When the (110) surface of Sc3BiTe2 (space group I4/mmm) (5.8 Å film) is calculated with PBEsol, the surface energy is 0.37 J/m^2.
We ran LDA on the (11-20) surface of NaRhSe2 (space group R-3m) (7.6 Å film) (remark: doubtful: it includes the strain energy of another functional's geometry) and found that its surface energy is 0.96 J/m^2.
When the (11-20) surface of Ca2AuO2Br (space group R-3m) (3.8 Å film) is calculated with r2SCAN+D4, the surface energy is 0.76 J/m^2.
We ran r2SCAN+rVV10 on the (1 0 0) Ti₂Ru₃Ni₂Al₃ surface (space group C2/m, monoclinic) (11.9 Å film) and found that its surface energy is 2.73 J/m^2.
When the (101) surface of Mg2La3Ag (space group P4/mmm) (11.0 Å film) is calculated with LDA (remark: doubtful: it includes the strain energy of another functional's geometry), the surface energy is 1.02 J/m^2.
When the (1 1 0) La₃ZnIn₂ surface (space group P4/mmm, tetragonal) (10.6 Å film) is calculated with HSE03+SOC (remark: doubtful: it includes the strain energy of another functional's geometry), the surface energy is 0.80 J/m^2.
When the (101) surface of Zr4AuGe (space group P4/mcc) (4.2 Å film) is calculated with PET-OMat-S (machine-learned potential), the surface energy is 1.49 J/m^2.
We ran MACE-MPA-0 (machine-learned potential) on the (0 0 1) B19 VPt surface (space group Pmma, orthorhombic) (4.7 Å film) and found that its surface energy is 1.64 J/m^2.
When the (0 1 0) Ta₅Sn surface (space group Cmmm, orthorhombic) (13.7 Å film) is calculated with r2SCAN, the surface energy is 3.13 J/m^2.
When the (010) surface of CuHg2InSe4 (space group Cm) (6.3 Å film) is calculated with PBEsol+D3 (remark: doubtful: it includes the strain energy of another functional's geometry), the surface energy is 0.53 J/m^2.
We ran PBEsol on the (11-20) InAu₂Sb surface (space group P-6m2, hexagonal) (8.6 Å film) and found that its surface energy is 0.75 J/m^2.
When the (10-10) Mg₂MnNi₃ surface (space group P6₃/mmc, hexagonal) (8.4 Å film) is calculated with PBEsol, the surface energy is 1.74 J/m^2.
When the (1 0 0) UIr₂Si₂ surface (space group P4/nmm, tetragonal) (4.1 Å film) is calculated with PBEsol+SOC (remark: not the ground state), the surface energy is 1.98 J/m^2.
We ran HISS on the (100) surface of Mg2ZnS2Se (space group Cmc21) (6.0 Å film) (remark: doubtful: it includes the strain energy of another functional's geometry) and found that its surface energy is 0.64 J/m^2.
We ran HSE06 on the (10-10) Sc₃Sb₂S surface (space group P-3m1, trigonal) (13.6 Å film) (remark: doubtful: it includes the strain energy of another functional's geometry) and found that its surface energy is 1.27 J/m^2.
When the (1 0 0) Ta₃Pd surface (space group Cmmm, orthorhombic) (5.2 Å film) is calculated with r2SCAN+SOC, the surface energy is 2.75 J/m^2.